Mg5HgS2Se2Te2 [P1] / vdW-DF3-opt1 / effective mass of electrons: 0.19 mₑ
BaPtF6 [R-3m] / DFT (LDA) (remark: without LO-TO splitting) / maximum zone-center phonon frequency (no LO-TO splitting): 627 cm⁻¹
In3GaSbAs3 [Amm2], (100) biaxial strain, ε = +1.2% / hybrid DFT (HSE06) / computed band gap Eg: 0.23 eV
BaMgAu2Zn2 [P-3m1] / DFT-PBEsol / intrinsic resistivity at 300 K: 18.5 μΩ-cm
AuCd-type MoPt / DFT-PBEsol / intrinsic resistivity at 300 K: 20.7 μΩ-cm
YNiC2 [Amm2] / DFT (r2SCAN) / heat of formation: -0.50 eV per atom
HfZrBi2S2 [Imm2] / PET-MAD-S 1.6 (machine-learned potential) / volume: 24.0 Å^3/atom
K3OCl [P4/mbm] / hybrid DFT (HSE06) / mass per unit volume: 2.057 g/cm³ / mean NN distance: 2.749 Å / lattice parameter along the a axis: 7.203 Å / c lattice constant: 5.253 Å / mean distance d_avg of the 12 nearest atoms from the Cl site: 3.656 Å